DFT results

bilayer of α-In2Se3-type Ga2S3 (fourfold side down) midway between AbBcA BcCaB and AbBcA CaAbC stacking, atomic planes listed from the bottom, A/B/C for anions and a/b/c for cations
functional: HSE06-D3(BJ) on r²SCAN+rVV10 geometries
remark: not checked against measurements
electrostatic potential step Δφ across the slab (vacuum above minus below): -3309.5 mV